First-principles data

Task: estimate the HSE result for tetragonal YPt₂Ge₂ (P4/nmm) (at 12 GPa).
Answer: volume 17 A^3/atom

Q: What does r²SCAN give for triclinic Ag₄Tl₄S₆TeSe (P1) (+3.6% uniaxial strain along [001])?
A: The volume is 27 A^3/atom.

Task: estimate the r²SCAN result for hexagonal LaCuAl (P6̄m2).
Answer: volume 23 A^3/atom

Q: What does rVV10 give for triclinic ZrTeFI (P1)?
A: The volume is 26 A^3/atom.

Q: What does GGA-PBEsol give for orthorhombic Co₅Ni₃ (Cmmm) (+2.25% uniaxial strain along [100])?
A: The volume is 10 A^3/atom.

Q: What does PET-OMat-S (machine-learned potential) give for rhombohedral Ti₂Ag₅ (R3̄m) (at 3 GPa)?
A: The volume is 17 A^3/atom.

Task: estimate the rVV10 result for tetragonal carbon bisulfide (CS₂) (P4₂/mnm).
Answer: volume 26 A^3/atom

Q: What does HSE give for orthorhombic Fr₄AgBr₃ (Cmmm)?
A: The volume is 54 A^3/atom.